We ran LDA on r2SCAN+rVV10 geometries on a vacuum-separated ZrO$_{2}$ (112) slab containing 8 cation planes and constructed from the tetragonal structure (space group P42/nmc) (indexed with a = 3.6 Å, b = 3.6 Å, c = 5.2 Å, 1 × (O → 2 Cl) per 37 Å² surface cell on each side) (remark: not checked against measurements; the bare film is only metastable; it may have no barrier to the lower form; only metastable) and found that its energy change from the bare film (per O replaced by 2 Cl, taking up HCl and giving off H2O, negative if favorable) is -2.783 eV. When a Pca2_1 Hf$_{0.5}$Zr$_{0.5}$O$_{2}$ (101) slab in vacuum (8 cation layers) (3 HCl adsorbed for every 37 Å² of each face, alternately stacked Hf and Zr planes, polar direction parallel to c) is calculated with LDA on r2SCAN+rVV10 geometries (remark: not checked against measurements; includes the effect of the field from its faces' net charge; the bare film is only metastable; it may have no barrier to the lower form; only metastable), the energy change from the bare film (per HCl taken up, negative if favorable) is -1.743 eV. We ran r2SCAN on r2SCAN+rVV10 geometries on a Pca2_1 HfO$_{2}$ (101) slab in vacuum (8 cation layers) (polar axis along c, under +3% biaxial strain, 1 OH⁻ adsorbed on the positive surface and 1 H⁺ on the negative surface per 39 Å² cell) (remark: not checked against measurements; the bare film is only metastable) and found that its energy change from the bare film (per pair of charges put on the faces, taking up H2O, negative if favorable) is -2.774 eV.